Simulation summary

When a-AlPSiOx (Al:P:Si = 52:27:21) is calculated with r²SCAN with HSE06's shift (remark: a learned potential made the glass), the computed optical band gap (Tauc) is 6.80 eV and the n (λ = 633 nm) is 1.536.

When a-Ge–P–Te (42 at.% Ge, 14 at.% P and 44 at.% Te) is calculated with r²SCAN with HSE06's shift (remark: a learned potential made the glass; this method failed a lab check: Tauc gap, between like materials), the computed optical band gap (Tauc) is 0.314 eV.

We ran r²SCAN with HSE06's shift on amorphous silicon zirconium oxide (Si0.76Zr0.24O2) (remark: a learned potential made the glass) and found that its computed optical band gap (Tauc) is 5.95 eV and its n (λ = 633 nm) is 1.616.

When a-SiAlTiPOx (Si:Al:Ti:P = 36:32:25:7) is calculated with r²SCAN with HSE06's shift (remark: a learned potential made the glass), the computed optical band gap (Tauc) is 4.36 eV and the n (λ = 633 nm) is 1.729.

We ran r²SCAN with HSE06's shift on amorphous Hf65Al22Zr13 oxide (remark: a learned potential made the glass) and found that its computed optical band gap (Tauc) is 5.47 eV and its n (λ = 633 nm) is 2.021.

When a-Si-Al-O-N (cation ratio Si:Al = 78:22, N/(N+O) = 0.55) is calculated with r²SCAN with HSE06's shift (remark: a learned potential made the glass), the computed optical band gap (Tauc) is 5.08 eV and the n (λ = 633 nm) is 1.831.

We ran r²SCAN with HSE06's shift on a-In–Ge–Te (15 at.% In, 15 at.% Ge and 70 at.% Te) (remark: a learned potential made the glass; this method failed a lab check: Tauc gap, between like materials) and found that its computed optical band gap (Tauc) is 0.655 eV.

When a-HfWOx (Hf:W = 67:33) is calculated with r²SCAN with HSE06's shift (remark: a learned potential made the glass), the computed optical band gap (Tauc) is 4.09 eV and the n (λ = 633 nm) is 2.031.